According to DFT (r2SCAN), Cu2PtGa (space group P4/mmm) has a rigidity modulus of 51 GPa and an elastic modulus of 139 GPa.
At the r²SCAN+rVV10 level, Mg₂RhCu₃(10-17) (space group R-3m, #166) shows a surface energy γ of 1.75 J/m².
At the DFT (r2SCAN) level, MgAl₂O₄(100) (space group P2₁/c, #14) shows an E_vac − E_VBM of 5.67 eV.
At the DFT (r2SCAN) level, AgAuZn2 (space group Fm-3m) shows a density ρ of 11.66 g/cm^3, an energy relative to the most stable decomposition products of -5 meV per atom, an E_coh per atom of 2.47 eV per atom and an electronic DOS g(E_F) of 0.23 per eV per atom.
According to DFT (r2SCAN), CrNi15Sb4 (space group P21/m) has a density ρ of 9.62 g/cm^3, an energy relative to the most stable decomposition products of 39 meV per atom, an E_coh per atom of 4.24 eV per atom and an electronic DOS g(E_F) of 0.76 per eV per atom.
At the r²SCAN+rVV10 level, a neutral Cu-site vacancy in KCuTe₂ (space group P4/nmm, #129) shows a vacancy-induced change in total magnetic moment of 0.00 μ_B.
At the r²SCAN+rVV10 level, BaMg₂In₂ (space group I4/mmm, #139) shows a density ρ of 4.68 g/cm^3, an energy relative to the most stable decomposition products of -20 meV per atom, an E_coh per atom of 2.65 eV per atom and an electronic DOS g(E_F) of 0.43 per eV per atom.
At the hybrid DFT (HSE06) level, CsAlSiO₄ (space group Pnma, #62) shows a calculated E_g^dir of 6.30 eV and a calculated SOC-corrected band gap of 6.30 eV.
According to r²SCAN+rVV10, RbLaS₄(110) (space group P4/nbm, #125) (remark: may be polar) has a surface energy γ of 0.96 J/m².
At the r²SCAN+D4 level, GaGeSe (space group R-3m, #166) shows a mean atomic volume of 24.2 A^3/atom.
At the DFT (r2SCAN) level, Ra2AuScO4 (space group P4/mmm) shows a mean atomic volume of 18.4 A^3/atom.
According to the RPA on parting layers (on PBEsol's orbitals, with r²SCAN+rVV10's spacing and relaxation), Bi₂Sn₂Te₅ (space group P-3m1, #164) has an exfoliation energy per unit area at the RPA level of 16.3 meV/Å².